{"formula": "gas-phase abstraction Ru(C2H5)Cp(CO)2 + H → Ru(C2H4)Cp(CO)2 + H2", "xc": "ωB97X-D3(BJ)", "d(C-H) for the reacting bond of reactant 1 [Å]": 1.10, "MBO of the reacting C–H bond in reactant 1": 0.97, "Hirshfeld stockholder charge of the first reactant's ruthenium atom [e]": 0.33, "Hirshfeld charge of the reaction-site C atom in the first reactant [e]": -0.14}